DFT results

| crystal | theory | remark | push-out rate per path for descending the step at 25 °C [s⁻¹] |
|---|---|---|---|
| isolated Sb adatom at the A step of stepped Ag(111) (square microfacet) | transition-state theory on PBEsol with r²SCAN+rVV10's prefactor | the same calculation in r2SCAN+rVV10 missed its lab check on barriers; the prefactor is assumed, and may be tenfold off | 8.6e+10 |